Computed values

non-crystalline InGaZnO<sub>4</sub>, O atom (bonded to 2 In, 1 Ga and 1 Zn; 3.83 Å from the defect) at interstitial H (charge -1; as a hydroxyl; nearest metals Zn at 2.3 Å, Ga at 2.3 Å, Ga at 2.5 Å, Ga at 2.6 Å and Zn at 2.9 Å)
functional: HSE06 on r2SCAN geometries
remark: such values missed their lab check; a learned potential made the glass; it may ionize in a larger cell; metals trap two of the electrons, and in HSE06 such forms are almost never as stable as charge +1; the sign means little, as η is near 1
¹⁷O C_Q: 2.07 MHz

α-cristobalite SiO2(101) with 4.9 single silanols per nm², band of the Si-O stretch of OH bonded to Si (mixed with the motion of the slab's own bonds; bend of OH bonded to Si; one mode per cell) at the reacting site before the step O-HfCl3* + NH3 → O-HfCl2(NH2)* + HCl (earlier: HfCl4 binds at O-H and loses Cl as HCl), 1.6 nm² cell
functional: r2SCAN+rVV10
remark: not checked against measurements
per-cell infrared absorption intensity for light polarized normal to the surface: 11 km/mol

clean Ru(0001) surface, reaction RuO4 → RuO3* + O* at a full inhibitor layer of methanesulfonic acid (bound by MeSO3H → CH3SO3* + ½ H2; 5.7 per nm²), less one molecule per cell,, 1.57 nm² periodic slab, gas held at 10 Pa
functional: transition-state theory on r2SCAN+rVV10
remark: not checked against measurements; from a constrained structure, not a true saddle; the inhibitors move aside, over an unknown barrier; the product can fall back, so it assumes a further step that takes 1 s; with estimated vibrations
log10(r<sub>net</sub> / s⁻¹) per site at 150 °C, competing reactions neglected: -2.3
log10(r<sub>net</sub> / s⁻¹) per site at 250 °C, competing reactions neglected: -1.8
log10(r<sub>net</sub> / s⁻¹) per site at 350 °C, competing reactions neglected: -1.4